Simulation summary

- ZnFeF5·2H2O [Imma]: r²SCAN+U rms displacement of F along the a axis at 298 K 0.108 Å, r.m.s. amplitude of vibration of fluorine parallel to the b axis at 298 K 0.123 Å, rms displacement of F along c at 298 K 0.134 Å
- PdIrMg4Si2 [P-6m2]: r²SCAN rms displacement of Mg along c at 298 K 0.087 Å, rms vibrational amplitude of magnesium in a direction perpendicular to c at 298 K 0.094 Å, rms displacement of Ir along c at 298 K 0.067 Å, rms vibrational amplitude of iridium in a direction perpendicular to c at 298 K 0.059 Å, rms displacement of Pd along c at 298 K 0.080 Å, rms vibrational amplitude of palladium in a direction perpendicular to c at 298 K 0.070 Å
- AgCd2InSe4 [I-42m]: r²SCAN+rVV10 rms displacement of Se along c at 298 K 0.139 Å, rms vibrational amplitude of selenium in a direction perpendicular to c at 298 K 0.134 Å
- La4MnOSe6 [P63mc]: r²SCAN rms displacement of Se along c at 298 K 0.103 Å, rms vibrational amplitude of selenium in a direction perpendicular to c at 298 K 0.109 Å